Relaxed structures from a DFT study of these cases:
- N on O's site with added H near the interface of amorphous Al2O3 on amorphous InGaZn4O7
- N on O's site near the interface of amorphous Al2O3 on amorphous InGaZn4O7

They can include metastable forms and reference structures, such as a clean host or a free molecule. Learned potentials proposed many of the starting structures, and made any amorphous part.

A periodic cell (Al52Ga11HIn11NO154Zn44, charge +1, net moment 1 μB), relaxed in r2SCAN:
274
Lattice="11 0 0 0 11 0 0 0 25.5228" pbc="T T T"
O 2.172 0.33 -0.002
Al 3.618 1.357 0.058
Zn 3.566 4.402 0.057
Zn 0.551 1.338 0.219
O 5.522 3.912 0.175
O 8.552 7.751 0.172
Al 10.676 4.583 0.364
Zn 2.234 6.979 0.395
Zn 10.505 7.906 0.45
Zn 5.082 8.639 0.391
Ga 6.637 0.5 0.523
O 6.992 9.729 0.589
In 7.55 5.813 0.669
O 3.2 8.849 0.797
Zn 8.611 2.306 1.426
O 2.985 5.605 1.448
O 6.004 7.198 1.434
O 3.953 1.879 1.713
O 10.416 1.56 1.842
O 6.868 1.37 2.126
O 7.756 3.984 2.07
O 0.871 7.605 2.092
In 7.741 8.451 2.13
O 10.845 4.476 2.155
In 5.698 3.2 2.281
Zn 4.457 6.521 2.39
Zn 1.351 5.699 2.593
O 8.692 6.601 2.568
Zn 2.36 8.9 2.639
Zn 10.712 10.898 2.803
O 9.539 9.362 2.964
O 1.669 10.683 3.049
Ga 3.048 0.957 3.059
Zn 0.328 2.777 3.177
O 4.867 4.878 3.33
Zn 10.482 7.679 3.526
In 8.942 4.819 3.642
O 3.794 7.911 3.627
O 6.953 9.59 3.661
O 2.156 2.432 3.816
O 4.403 10.984 3.824
Zn 6.314 0.623 3.852
O 5.477 2.511 4.397
Zn 5.257 8.97 4.439
O 1.95 5.464 4.456
Ga 8.652 10.018 4.613
O 10.195 3.366 4.718
In 3.429 3.844 4.672
O 10.29 0.167 4.801
Zn 5.737 5.761 4.835
O 0.934 8.381 4.843
O 9.955 6.314 5.041
Zn 2.611 7.297 5.081
Zn 1.043 10.33 5.188
O 7.562 5.019 5.279
O 7.674 0.449 5.356
O 6.36 7.396 5.557
Zn 4.309 0.553 5.695
In 0.375 4.825 5.753
O 8.923 8.653 5.827
Zn 9.433 1.583 5.912
Ga 8.133 6.866 5.908
O 4.646 4.671 6.102
O 2.455 0.247 6.181
In 6.452 3.255 6.181
O 5.055 9.772 6.212
In 10.771 7.957 6.592
O 1.831 3.573 6.658
O 3.27 7.725 6.838
Zn 6.65 10.81 6.902
Zn 1.511 1.647 6.999
O 5.408 1.472 7.052
O 8.204 2.482 7.144
Zn 5.355 8.153 7.221
O 0.582 6.166 7.432
Zn 2.854 9.609 7.396
O 0.803 9.491 7.475
O 10.709 1.484 7.601
O 8.739 6.87 7.732
Zn 4.682 5.129 7.984
O 6.249 4.045 8.225
Zn 2.352 6.794 8.225
O 6.773 9.646 8.429
Zn 9.699 2.872 8.54
Ga 1.974 3.824 8.514
O 5.611 6.774 8.513
Zn 4.237 1.191 8.57
Zn 0.055 10.836 8.625
Zn 6.985 2.338 8.77
Zn 7.312 5.634 8.825
O 2.562 2.109 8.898
Zn 10.244 5.725 8.927
O 3.87 10.303 8.94
O 3.109 5.112 9.126
In 8.351 8.508 9.117
O 0.396 4.002 9.415
O 8.792 4.476 9.354
O 9.526 10.13 9.692
O 5.681 1.409 9.941
O 2.378 7.717 9.864
O 8.548 2.047 10.074
Zn 5.71 10.229 10.055
O 10.44 7.137 10.248
O 1.159 10.947 10.261
O 7.546 7.096 10.407
Zn 5.518 7.212 10.387
In 2.844 9.606 10.682
Ga 8.561 0.368 10.8
In 2.133 1.682 10.967
Ga 1.079 7.254 11.038
Ga 8.41 3.69 11.098
Zn 3.456 5.093 11.196
O 4.77 8.838 11.245
Ga 5.399 2.486 11.385
O 6.588 3.927 11.396
Zn 0.387 4.383 11.36
Zn 10.789 9.956 11.4
O 7.167 10.376 11.353
O 3.684 3.166 11.557
Zn 8.982 6.945 11.715
O 9.597 4.94 11.849
O 3.437 0.297 11.863
N 4.946 6.089 11.897
O 1.68 5.76 12.059
O 1.214 8.78 12.065
O 9.766 0.394 12.184
O 0.725 2.655 12.17
O 9.406 8.631 12.656
Zn 6.47 5.336 12.818
O 8.46 2.636 12.876
Zn 4.83 7.902 12.937
Zn 7.779 9.615 13.013
O 5.62 1.627 13.128
Ga 10.181 1.954 13.115
Al 4.108 0.535 13.44
O 8.012 6.223 13.641
Zn 0.012 8.574 13.687
Zn 9.654 5.248 13.796
Zn 4.308 3.277 14.013
Al 1.968 6.045 13.951
O 3.151 7.424 13.963
Ga 7.118 2.383 14.095
Zn 1.573 2.644 14.133
O 6.37 8.351 14.111
O 0.235 6.664 14.241
O 6.191 4.047 14.348
O 2.713 4.426 14.253
O 4.238 9.966 14.342
O 0.204 1.214 14.408
O 3.226 1.673 14.369
O 10.537 3.714 14.401
O 7.222 10.681 14.589
O 1.269 9.587 14.829
Al 7.575 7.311 14.984
Al 2.886 8.89 14.951
H 4.205 6.364 15.188
Al 5.815 9.794 15.256
Al 0.374 10.959 15.544
O 7.815 1.906 15.761
O 4.311 5.752 15.94
O 9.043 7.769 15.886
O 9.711 10.384 15.934
Al 8.149 0.196 15.973
O 1.838 6.011 16.015
Al 10.742 3.74 16.119
Al 2.872 4.4 16.148
Al 5.976 4.719 16.06
Al 0.194 6.71 16.066
O 4.593 3.343 16.201
O 6.691 6.392 16.177
O 1.472 3.215 16.266
O 5.333 0.187 16.549
O 10.152 5.394 16.621
O 3.183 8.374 16.609
O 6.41 8.93 16.696
O 7.461 4.175 16.979
Al 9.716 8.95 16.985
O 0.904 0.489 17.057
Al 4.827 1.815 17.097
O 0.332 8.201 17.069
O 9.85 2.843 17.276
Al 1.596 1.957 17.546
Al 7.963 2.514 17.54
Al 3.42 6.513 17.457
Al 8.627 5.348 17.6
O 7.744 0.064 17.723
Al 6.398 7.458 17.776
O 3.282 1.539 17.931
O 3.064 4.749 17.906
Al 1.904 8.685 17.851
Al 6.086 10.271 17.988
O 6.162 2.37 18.185
O 4.996 6.521 18.386
O 7.772 6.592 18.528
O 2.371 7.221 18.658
O 9.463 9.446 18.671
O 1.098 2.937 18.925
O 2.238 10.055 18.857
O 8.762 1.925 19.137
Al 10.2 3.068 19.141
O 9.196 4.589 19.145
O 5.921 8.813 19.05
O 5.107 0.162 19.336
Al 8.939 0.16 19.262
Al 3.345 0.369 19.274
Al 2.507 4.192 19.485
Al 5.744 3.103 19.722
O 6.451 4.705 20.044
O 3.94 3.111 20.087
O 1.126 5.291 20.077
Al 5.178 5.938 20.064
Al 9.984 8.532 20.078
Al 8.164 5.637 20.173
O 0.711 8.43 20.155
O 10.672 0.266 20.261
Al 1.995 6.972 20.365
Al 1.183 10.158 20.441
O 9.285 7.031 20.462
O 3.557 5.584 20.623
Al 5.018 8.654 20.575
O 7.747 10.796 20.562
O 2.444 0.445 20.803
Al 6.108 0.359 20.902
O 10.545 3.022 20.962
O 3.288 8.345 20.991
O 5.901 2.088 21.153
O 5.845 7.164 21.17
Al 0.576 4.359 21.443
Al 10.745 1.423 21.696
O 9.526 9.205 21.664
O 5.281 9.989 21.667
Al 4.24 2.647 21.849
O 8.378 5.554 22.034
O 2.201 3.758 22.051
O 1.823 6.64 22.155
Al 9.021 7.306 22.201
Al 8.395 10.484 22.243
O 0.94 10.091 22.369
O 9.226 1.127 22.532
Al 3.284 5.34 22.518
Al 2.348 0.333 22.601
O 3.963 1.157 22.774
O 4.715 4.098 22.809
Al 2.968 8.078 22.769
O 6.823 0.334 22.982
O 1.066 1.626 22.959
O 10.788 4.811 22.978
O 7.619 7.958 22.997
Al 5.968 7.227 23.083
O 4.207 6.835 23.155
O 10.432 7.498 23.282
O 7.549 3.385 23.4
Al 8.954 4.583 23.354
Al 10.607 9.319 23.39
Al 5.057 10.569 23.4
O 3.247 9.855 23.501
Al 7.891 1.666 23.558
Al 0.814 6.359 23.679
Al 1.647 3.271 23.795
O 8.951 9.953 23.912
Al 6.036 4.227 24.002
O 2.277 5.095 24.097
O 5.743 8.872 24.101
O 6.537 5.89 24.201
O 1.935 7.869 24.242
Al 7.689 8.889 24.566
O 3.035 2.746 24.764
Al 2.114 9.577 25.031
O 5.043 0.418 25.093
O 0.402 3.168 25.129
O 9.069 4.732 25.137
O 0.29 9.544 25.1
O 8.006 1.476 25.282
O 0.334 6.15 25.442

A periodic cell (Al52Ga11HIn11NO154Zn44), relaxed in r2SCAN:
274
Lattice="11 0 0 0 11 0 0 0 25.5228" pbc="T T T"
Al 3.616 1.358 0.052
Zn 3.561 4.402 0.057
Zn 0.549 1.334 0.22
O 5.517 3.907 0.173
O 8.555 7.75 0.165
Al 10.676 4.58 0.363
Zn 2.224 6.988 0.408
Zn 5.08 8.637 0.386
Ga 6.637 0.501 0.519
Zn 10.505 7.908 0.459
O 6.997 9.731 0.577
In 7.553 5.81 0.673
O 3.202 8.854 0.796
Zn 8.609 2.301 1.43
O 2.982 5.605 1.444
O 6 7.197 1.426
O 3.948 1.877 1.707
O 10.414 1.558 1.836
O 6.864 1.37 2.119
O 7.756 3.981 2.068
O 0.874 7.602 2.09
In 7.744 8.447 2.117
O 10.846 4.472 2.151
In 5.693 3.201 2.282
Zn 4.454 6.521 2.391
Zn 1.351 5.695 2.599
O 8.68 6.592 2.556
Zn 2.362 8.906 2.646
Zn 10.73 10.89 2.793
O 9.544 9.36 2.927
O 1.672 10.686 3.011
Ga 3.044 0.957 3.059
Zn 0.328 2.769 3.175
O 4.858 4.88 3.327
Zn 10.481 7.686 3.535
In 8.943 4.815 3.643
O 3.792 7.912 3.624
O 6.951 9.598 3.63
O 2.157 2.438 3.807
O 4.399 10.985 3.818
Zn 6.297 0.634 3.852
O 5.487 2.525 4.38
Zn 5.278 8.948 4.432
O 1.955 5.459 4.454
Ga 8.643 10.026 4.576
O 10.195 3.354 4.715
In 3.429 3.836 4.689
O 10.278 0.167 4.774
Zn 5.732 5.747 4.836
O 0.918 8.364 4.845
O 9.965 6.287 5.022
Zn 2.603 7.299 5.079
O 7.678 0.46 5.325
O 7.564 5.019 5.277
Zn 0.979 10.303 5.258
O 6.347 7.39 5.538
Zn 4.293 0.506 5.702
O 8.924 8.631 5.743
In 0.383 4.812 5.754
Zn 9.436 1.587 5.896
Ga 8.118 6.868 5.893
O 4.654 4.664 6.11
O 2.437 0.236 6.158
In 6.452 3.245 6.188
O 5.112 9.77 6.186
O 1.855 3.576 6.648
In 10.733 7.916 6.601
O 3.26 7.744 6.829
Zn 6.672 10.838 6.893
O 5.396 1.474 7.016
Zn 1.543 1.652 7.008
O 8.201 2.458 7.143
Zn 5.345 8.178 7.232
O 0.594 6.149 7.43
O 0.738 9.52 7.399
Zn 2.785 9.599 7.407
O 10.724 1.491 7.57
O 8.789 6.914 7.698
Zn 4.706 5.133 8
O 6.271 4.047 8.222
Zn 2.376 6.776 8.22
O 6.813 9.684 8.419
Zn 9.726 2.876 8.519
Ga 2.004 3.833 8.516
O 5.64 6.788 8.493
Zn 4.25 1.18 8.552
Zn 0.063 10.853 8.616
Zn 7.012 2.353 8.798
Zn 7.329 5.639 8.845
O 2.571 2.107 8.873
O 3.841 10.307 8.869
Zn 10.276 5.724 8.956
O 3.129 5.124 9.122
In 8.36 8.517 9.124
O 8.816 4.474 9.321
O 0.421 3.993 9.412
O 9.561 10.123 9.684
O 2.338 7.756 9.821
O 5.696 1.379 9.913
O 8.611 2.038 10.057
Zn 5.767 10.246 10.054
O 1.188 10.936 10.233
O 10.464 7.134 10.272
O 7.576 7.086 10.381
Zn 5.509 7.155 10.4
In 2.902 9.608 10.658
Ga 8.623 0.368 10.801
In 2.146 1.681 10.955
Ga 8.441 3.667 11.085
Ga 1.111 7.252 11.057
O 4.831 8.907 11.164
Zn 3.548 5.104 11.292
Ga 5.411 2.445 11.378
O 6.635 3.83 11.358
Zn 0.415 4.378 11.363
Zn 10.842 9.936 11.381
O 7.219 10.415 11.368
O 3.699 3.144 11.517
Zn 8.983 6.94 11.728
O 9.611 4.917 11.825
O 3.443 0.301 11.86
N 4.932 6.181 11.978
O 1.666 5.758 12.086
O 1.283 8.776 12.09
O 9.841 0.395 12.17
O 0.746 2.647 12.167
O 9.423 8.66 12.619
Zn 6.41 5.305 12.753
O 8.5 2.633 12.914
Zn 4.957 7.879 12.866
Zn 7.805 9.641 13.023
O 5.632 1.61 13.132
Ga 10.215 1.948 13.112
Al 4.121 0.524 13.435
O 8.007 6.216 13.607
Zn 0.017 8.609 13.666
Zn 9.591 5.186 13.778
Zn 4.317 3.27 14.026
Al 1.833 5.948 13.987
Ga 7.122 2.403 14.105
O 6.422 8.387 14.111
Zn 1.597 2.637 14.158
O 2.708 4.388 14.227
O 0.155 6.711 14.184
O 3.132 7.32 14.169
O 6.191 4.051 14.346
O 4.24 9.937 14.335
O 0.208 1.233 14.433
O 3.241 1.643 14.381
O 10.613 3.769 14.405
O 7.234 10.705 14.601
H 3.712 6.764 14.845
O 1.27 9.608 14.835
Al 7.596 7.3 14.955
Al 2.881 8.93 15.004
Al 5.833 9.793 15.247
Al 0.377 10.977 15.563
O 7.817 1.921 15.781
O 4.252 5.792 15.941
O 1.655 5.9 15.929
O 9.08 7.787 15.855
O 9.714 10.405 15.949
Al 8.15 0.215 15.989
Al 5.87 4.798 16.034
Al 0.07 6.744 16.009
Al 10.792 3.816 16.132
Al 2.896 4.445 16.136
O 4.573 3.335 16.188
O 6.734 6.416 16.192
O 1.5 3.214 16.277
O 5.326 0.189 16.543
O 10.062 5.424 16.603
O 3.175 8.395 16.64
O 6.389 8.934 16.702
O 7.374 4.194 16.99
Al 9.721 8.966 16.986
O 0.897 0.498 17.082
Al 4.823 1.821 17.083
O 0.325 8.195 17.07
O 9.858 2.9 17.256
Al 1.605 1.968 17.544
Al 7.952 2.565 17.524
Al 3.519 6.499 17.473
Al 8.556 5.357 17.578
O 7.738 0.028 17.729
Al 6.416 7.471 17.781
O 3.285 1.534 17.937
O 3.048 4.76 17.918
Al 1.892 8.648 17.872
Al 6.074 10.27 17.98
O 6.156 2.349 18.194
O 5.043 6.52 18.427
O 7.779 6.615 18.555
O 2.413 7.195 18.657
O 9.468 9.439 18.677
O 1.097 2.936 18.932
O 2.229 10.04 18.857
O 8.774 1.917 19.096
Al 10.194 3.079 19.113
O 9.164 4.583 19.126
O 5.936 8.82 19.062
Al 8.93 0.155 19.245
O 5.096 0.148 19.337
Al 3.336 0.353 19.263
Al 2.496 4.185 19.477
Al 5.739 3.1 19.717
O 3.937 3.119 20.092
O 6.456 4.694 20.066
O 1.129 5.292 20.082
Al 5.193 5.93 20.095
O 0.723 8.419 20.138
Al 9.994 8.516 20.074
Al 8.171 5.635 20.171
O 10.671 0.262 20.265
Al 2.017 6.958 20.362
Al 1.181 10.154 20.434
O 9.318 7.009 20.473
O 3.565 5.588 20.642
Al 5.026 8.652 20.576
O 7.75 10.807 20.562
O 2.444 0.438 20.8
Al 6.103 0.354 20.885
O 10.529 3.03 20.95
O 3.298 8.341 20.994
O 5.896 2.081 21.15
O 5.853 7.167 21.189
Al 0.569 4.357 21.439
Al 10.739 1.432 21.68
O 9.524 9.197 21.656
O 5.288 9.989 21.669
Al 4.24 2.643 21.846
O 8.371 5.555 22.039
O 2.193 3.757 22.052
O 1.825 6.643 22.157
Al 9.025 7.303 22.203
Al 8.4 10.486 22.236
O 0.947 10.075 22.367
O 9.226 1.132 22.528
Al 3.282 5.338 22.522
Al 2.346 0.327 22.596
O 3.958 1.155 22.774
O 4.712 4.093 22.812
Al 2.969 8.075 22.77
O 1.06 1.622 22.946
O 6.829 0.329 22.991
O 10.784 4.809 22.976
O 7.625 7.955 23.002
Al 5.97 7.226 23.09
O 4.208 6.831 23.165
O 10.435 7.496 23.284
O 7.546 3.382 23.4
Al 8.951 4.582 23.354
Al 10.612 9.315 23.389
Al 5.061 10.568 23.397
O 3.251 9.851 23.498
Al 7.892 1.664 23.558
Al 0.816 6.358 23.68
Al 1.643 3.268 23.79
O 8.959 9.954 23.905
Al 6.034 4.224 24.003
O 2.272 5.092 24.096
O 5.744 8.87 24.099
O 6.538 5.886 24.205
O 1.936 7.867 24.246
Al 7.694 8.893 24.562
O 3.032 2.747 24.759
Al 2.116 9.576 25.028
O 5.042 0.418 25.089
O 0.399 3.164 25.124
O 9.068 4.728 25.136
O 0.292 9.542 25.1
O 8.01 1.475 25.282
O 0.331 6.148 25.441
O 2.17 0.333 25.497

A periodic cell (Al52Ga11HIn11NO154Zn44), relaxed in r2SCAN:
274
Lattice="11 0 0 0 11 0 0 0 25.5228" pbc="T T T"
Al 3.632 1.355 0.037
Zn 3.578 4.4 0.049
Zn 0.563 1.337 0.195
O 5.53 3.909 0.171
O 8.564 7.755 0.173
Al 10.695 4.584 0.345
Zn 2.264 6.962 0.354
Zn 10.52 7.905 0.44
Zn 5.091 8.64 0.368
Ga 6.651 0.507 0.512
O 7.01 9.736 0.58
In 7.564 5.819 0.661
O 3.209 8.843 0.782
Zn 8.608 2.324 1.422
O 2.986 5.607 1.441
O 5.999 7.203 1.425
O 3.957 1.877 1.695
O 10.415 1.566 1.813
O 6.87 1.367 2.121
O 7.749 3.995 2.066
O 10.851 4.481 2.131
O 0.85 7.615 2.099
In 7.726 8.453 2.124
In 5.696 3.206 2.282
Zn 4.452 6.529 2.389
Zn 1.34 5.714 2.574
O 8.675 6.601 2.56
Zn 2.354 8.897 2.605
Zn 10.661 10.9 2.758
Ga 3.035 0.966 3.031
O 9.515 9.357 2.963
O 1.645 10.686 3.006
Zn 0.3 2.793 3.163
O 4.845 4.886 3.327
Zn 10.457 7.673 3.534
O 3.772 7.918 3.625
In 8.895 4.837 3.663
O 6.926 9.58 3.665
O 2.135 2.438 3.776
O 4.367 10.997 3.83
Zn 6.28 0.638 3.855
O 5.507 2.522 4.368
O 1.914 5.486 4.448
Zn 5.248 8.945 4.466
Ga 8.621 10.016 4.611
O 10.154 3.378 4.693
In 3.376 3.854 4.663
O 10.256 0.17 4.77
Zn 5.703 5.762 4.844
O 0.892 8.4 4.861
Zn 1.039 10.354 5.047
O 9.902 6.33 5.054
Zn 2.58 7.318 5.082
O 7.527 5.037 5.303
O 7.656 0.456 5.352
O 6.297 7.385 5.628
Zn 4.236 0.507 5.713
In 0.327 4.844 5.741
O 8.867 8.653 5.837
Zn 9.399 1.573 5.921
Ga 8.073 6.87 5.989
O 4.615 4.652 6.077
O 2.367 0.211 6.151
In 6.418 3.254 6.189
O 5.031 9.761 6.213
O 1.761 3.545 6.596
In 10.711 8.004 6.606
O 3.231 7.732 6.842
Zn 6.61 10.825 6.881
O 5.351 1.477 7.015
Zn 1.458 1.624 7
O 8.182 2.503 7.158
Zn 5.307 8.159 7.297
O 0.473 6.184 7.416
Zn 2.769 9.603 7.401
O 10.651 1.444 7.585
O 0.788 9.37 7.655
O 8.62 6.912 7.833
Zn 4.614 5.106 7.959
O 6.186 4.051 8.223
Zn 2.224 6.801 8.184
O 6.72 9.653 8.393
Zn 9.674 2.89 8.546
Ga 1.908 3.823 8.466
Zn 4.209 1.238 8.562
O 5.507 6.764 8.639
Zn 0.026 10.828 8.636
Zn 6.985 2.404 8.808
O 2.5 2.111 8.853
Zn 10.137 5.747 8.933
O 3.76 10.368 8.885
O 3.003 5.147 8.964
Zn 7.143 5.667 9.023
In 8.207 8.522 9.247
O 0.29 3.97 9.324
O 8.668 4.525 9.402
O 9.488 10.12 9.679
O 5.696 1.386 9.929
O 2.594 7.634 9.898
Zn 5.704 10.299 9.994
O 8.553 2.053 10.089
Zn 4.555 7.088 10.301
O 10.572 7.066 10.283
O 1.108 10.967 10.279
O 7.515 7.232 10.714
In 2.857 9.655 10.689
Ga 8.542 0.36 10.773
In 2.112 1.677 10.952
O 4.836 8.911 11.036
Ga 8.379 3.689 11.147
Ga 1.224 7.181 11.061
Zn 0.371 4.363 11.285
Ga 5.402 2.439 11.414
O 6.556 3.901 11.397
Zn 10.765 9.909 11.383
O 7.228 10.258 11.367
O 3.679 3.095 11.453
O 3.467 0.321 11.835
Zn 3.499 4.928 11.839
O 9.61 4.903 11.849
Zn 9.14 6.934 11.782
O 1.285 8.795 11.942
O 0.677 2.635 12.117
O 1.653 5.662 12.071
N 4.867 6.27 12.116
Zn 6.239 8.113 12.1
O 9.676 0.346 12.239
O 9.613 8.647 12.67
Zn 6.407 5.329 12.847
H 4.322 6.824 12.799
O 8.46 2.629 12.903
O 5.63 1.604 13.145
Ga 10.186 1.949 13.126
Zn 8.215 9.892 13.116
Al 4.119 0.481 13.437
O 8.051 6.177 13.626
Zn 0.289 8.539 13.66
Zn 9.671 5.179 13.8
O 2.868 7.444 13.844
O 6.671 8.434 14
Ga 7.134 2.371 14.147
Zn 1.584 2.645 14.14
Al 1.923 6.013 14.075
Zn 4.361 3.164 14.195
O 2.758 4.38 14.177
O 0.154 6.627 14.199
O 0.25 1.162 14.347
O 3.2 1.605 14.339
O 4.341 9.937 14.317
O 10.575 3.662 14.42
O 6.215 4.03 14.376
O 7.312 10.799 14.584
O 1.397 9.623 14.847
Al 3.004 8.807 14.878
Al 7.695 7.306 14.954
Al 5.937 9.764 15.14
Al 0.451 10.959 15.535
O 7.874 1.942 15.813
O 9.173 7.747 15.886
O 9.763 10.393 15.929
Al 8.214 0.235 16.017
O 4.331 5.676 15.997
O 1.715 5.902 15.955
Al 0.096 6.732 16.02
Al 10.813 3.78 16.141
Al 5.914 4.801 16.061
O 4.603 3.244 16.203
Al 2.951 4.437 16.159
O 6.8 6.42 16.172
O 1.535 3.213 16.26
O 5.398 0.185 16.529
O 10.108 5.39 16.608
O 3.273 8.324 16.567
O 6.485 8.931 16.631
O 7.401 4.197 17.02
Al 9.796 8.968 16.984
O 0.902 0.528 17.062
Al 4.871 1.772 17.128
O 0.396 8.198 17.052
O 9.89 2.881 17.281
Al 3.57 6.496 17.419
Al 1.642 1.973 17.543
Al 7.985 2.571 17.558
Al 8.597 5.36 17.578
O 7.793 0.025 17.74
Al 6.46 7.466 17.742
Al 1.994 8.639 17.776
O 3.311 1.512 17.945
O 3.075 4.742 17.937
Al 6.127 10.254 17.927
O 6.199 2.339 18.223
O 5.084 6.532 18.414
O 7.814 6.617 18.549
O 2.466 7.204 18.628
O 9.523 9.436 18.675
O 2.251 10.015 18.817
O 1.127 2.93 18.937
O 5.977 8.819 19.014
O 8.805 1.916 19.125
Al 10.228 3.076 19.124
O 9.195 4.581 19.132
Al 3.363 0.315 19.244
O 5.126 0.13 19.305
Al 8.976 0.151 19.251
Al 2.526 4.184 19.488
Al 5.768 3.108 19.728
O 3.969 3.113 20.105
O 6.481 4.701 20.07
O 1.153 5.298 20.07
Al 5.217 5.939 20.072
Al 10.027 8.508 20.075
Al 8.192 5.638 20.165
O 0.751 8.402 20.17
O 10.707 0.256 20.264
Al 2.044 6.967 20.328
Al 1.212 10.133 20.412
O 9.342 7.006 20.475
Al 5.064 8.657 20.54
O 3.596 5.588 20.635
O 7.783 10.799 20.56
Al 6.132 0.347 20.837
O 2.482 0.4 20.783
O 10.557 3.032 20.958
O 3.336 8.347 20.973
O 5.932 2.067 21.149
O 5.883 7.176 21.171
Al 0.587 4.373 21.428
O 5.326 9.992 21.645
Al 10.766 1.428 21.677
O 9.547 9.197 21.656
Al 4.284 2.632 21.846
O 2.204 3.771 22.046
O 8.383 5.559 22.038
O 1.854 6.645 22.139
Al 9.044 7.304 22.2
Al 8.419 10.484 22.237
O 0.972 10.072 22.367
O 9.253 1.13 22.53
Al 3.305 5.341 22.505
Al 2.372 0.317 22.577
Al 2.995 8.077 22.743
O 3.981 1.15 22.769
O 4.733 4.087 22.812
O 1.094 1.617 22.935
O 6.857 0.32 23.008
O 10.802 4.823 22.968
O 7.646 7.957 23.002
Al 5.992 7.23 23.074
O 4.232 6.834 23.153
Al 8.97 4.585 23.345
O 10.451 7.498 23.285
O 7.566 3.383 23.399
Al 10.633 9.316 23.378
Al 5.091 10.572 23.378
O 3.28 9.851 23.488
Al 7.915 1.663 23.555
Al 0.836 6.363 23.658
Al 1.665 3.269 23.773
O 8.982 9.952 23.908
Al 6.053 4.226 24
O 2.299 5.101 24.093
O 5.766 8.873 24.091
O 6.551 5.89 24.203
O 1.956 7.873 24.222
Al 7.712 8.897 24.559
O 3.045 2.746 24.752
Al 2.132 9.575 25.008
O 5.058 0.416 25.083
O 0.413 3.166 25.103
O 9.084 4.735 25.129
O 0.31 9.541 25.095
O 8.025 1.484 25.282
O 0.357 6.153 25.429
O 2.186 0.327 25.505
